Simulation summary

- Nb5Ni intermetallic (space group Cmmm, #65), +2% (001) biaxial strain, out-of-plane dimension fixed: MACE-MPA-0 (machine-learned potential) (remark: without LO-TO splitting) highest Γ-point phonon frequency 189 1/cm
- gallium carbide Ga4C3 (space group R-3m, #166), +1.6% (0001) biaxial strain, out-of-plane dimension fixed: PET-OMat-S (machine-learned potential) (remark: without LO-TO splitting) highest Γ-point phonon frequency 619 1/cm
- Ba2H3Br (space group P-3m1): AM05 (remark: without LO-TO splitting) highest Γ-point phonon frequency 875 1/cm
- scandium indium lead chloride ScInPbCl6 (space group P312, #149), at the lattice parameters of ScInPbBr6: PET-OMat-S (machine-learned potential) (remark: without LO-TO splitting) highest Γ-point phonon frequency 240 1/cm
- NbMoPd intermetallic (space group P4/nmm, #129): r²SCAN (remark: without LO-TO splitting) highest Γ-point phonon frequency 266 1/cm
- LaCu2HgSi (space group I4mm), on the lattice of LaZn2HgSi: HSE06 (remark: without LO-TO splitting) highest Γ-point phonon frequency 285 1/cm
- MgCN2 (space group R-3m): r²SCAN (remark: without LO-TO splitting) highest Γ-point phonon frequency 2176 1/cm
- magnesium copper phosphide MgCu4P2 (space group P4_2/mnm, #136), under biaxial strain of -1.6% in the (001) plane: PBEsol (remark: without LO-TO splitting) highest Γ-point phonon frequency 379 1/cm
- Al2B2N2SbAs (space group Cm, #8), at the lattice parameters of Ga2B2N2SbAs: PBEsol (remark: without LO-TO splitting) highest Γ-point phonon frequency 808 1/cm
- BaGeP (space group P-6m2, #187): PET-MAD-S 1.6 (machine-learned potential) (remark: without LO-TO splitting) highest Γ-point phonon frequency 195 1/cm
- Ga5InB2P8 (space group R3m, #160): MACE-MPA-0 (machine-learned potential) (remark: without LO-TO splitting) highest Γ-point phonon frequency 578 1/cm
- calcium copper selenide CaCu2Se2 (space group P-3m1, #164): HSE06 (remark: without LO-TO splitting) highest Γ-point phonon frequency 215 1/cm
- Cd3Zn2Sn intermetallic (space group P4/mmm, #123): HSE06 (remark: without LO-TO splitting) highest Γ-point phonon frequency 131 1/cm
- Al2GaInSb2As2 (space group Cm, #8), uniaxial [010] strain of +3.6%: PBEsol (remark: without LO-TO splitting) highest Γ-point phonon frequency 331 1/cm
- TiW2Co (space group Imm2): PBEsol (remark: without LO-TO splitting) highest Γ-point phonon frequency 305 1/cm
- CrF6 (space group R-3), at 1 GPa: rVV10 (remark: without LO-TO splitting) highest Γ-point phonon frequency 675 1/cm